Computed values

| crystal | symmetry | theory | remark | mixing energy relative to BiSCl and BiSeCl in the Pnma structure [meV per atom] |
|---|---|---|---|---|
| Bi₄Se₃SCl₄ | Pm, No. 6 | PET-OMat-S+D3(BJ) (machine-learned potential) | doubtful: the cell and its end members may not have kept one structure | 3.585 |